Computed values

* (0001) surface of α-quartz (SiO₂) with 9.7 geminal silanol groups per nm², surface O atom (bonded to H and Si, and to Hf of the adsorbate; donating an H bond to O; 0.1 Å above the adsorbate-free surface's top heavy atom) beside the adsorbed product of the step O-H* + HfCl4 → O-HfCl3* + HCl, coverage = 0.70/nm2: PBEsol ΔSCF on r2SCAN+rVV10 geometries (remark: its lab check passed, but had no case like this; the product may have lower forms) core-level O 1s binding energy (from the vacuum level of the adsorbate-free surface, calibrated to one measured line) 538.96 eV, core-level O 1s binding-energy shift (relative to the substrate's own line) 0.99 eV